1. T-phase (P42/nmc) HfO₂ (101) film with 5 layers of metal ions and vacuum on both sides, indexed with a = 3.6 Å, b = 3.6 Å, c = 5.2 Å, slab cell relaxed in plane, per-area values normalized to the as-cut area, no adsorbates: r2SCAN on r2SCAN+rVV10 geometries (remark: not checked against measurements; the film left that phase as it relaxed, and what it became depends on the search) excess energy per surface area (mean of both faces, relative to the crystal) 0.850 J/m², energy relative to the bulk monoclinic (P21/c) phase 384.6 meV per cation, magnitude of the difference between its faces' vacuum levels 0.01 eV